First-principles data

Formula  Symmetry  Method  Remark  Formation energy from the elements [eV/atom]
Ba8Sb3P  Amm2  HSE06  -  -0.96
HfV3Pt4  I4mm  OFR2  -  -0.51
CaYS2  P4/mmm  vdW-DF3-opt2  -  -2.30
orthorhombic LaNi4Sn  Cmmm  r2SCAN  -  -0.33
tetragonal AgHgAsO4  I-4  r2SCAN  doubtful: two programs disagree under PBEsol  -0.80
hexagonal MgMoN2  P6_3/mmc  HSE06  -  -0.94
ScPtZn2  Fm-3m  vdW-DF3-opt1  doubtful: it includes the strain energy of another functional's geometry  -0.70
monoclinic Ga3BNSb3  Cm  rev-vdW-DF2  doubtful: it includes the strain energy of another functional's geometry  0.14
hexagonal Ti4GaSiN2  P-6m2  PET-OMat-S (machine-learned potential)  -  -1.24
rhombohedral LaLuSbTe  R3m  r²SCAN+SOC  -  -1.51
Mg3PCl3  Pm  PBEsol  -  -1.33
Ta3W5  Pmm2  PET-OMAD-S (machine-learned potential)  -  0.04
Nb2CN  Amm2  PBEsol  -  -0.75
Cu3BS4  I-42m  LDA  -  -0.49
monoclinic Mg2Te3O  P2_1  PBEsol  -  -0.97
monoclinic Ca6S5Se  C2/m  r2SCAN  -  -2.45
tetragonal Hf2GaSb3  P-4m2  r2SCAN  -  -0.51
tetragonal TaFeIr2  I-4m2  r²SCAN+rVV10  not the ground state; doubtful: it includes the strain energy of another functional's geometry  -0.41
Cd2Zn3O5  R3m  rVV10  doubtful: it includes the strain energy of another functional's geometry  -1.36
orthorhombic ordered Ga0.75Al0.25As0.5Sb0.5  Cmm2  PBEsol  -  -0.20
triclinic Rb2ScInI2Br4  P-1  r2SCAN  -  -1.75
tetragonal Ti2NbTe2  I4/mmm  r²SCAN+D3(BJ)  -  -0.63
trigonal TiPt2Se4Te2  P-3m1  r²SCAN+D3(BJ)  -  -0.68
Be2SnZn2Se5  Imm2  PBEsol  -  -0.57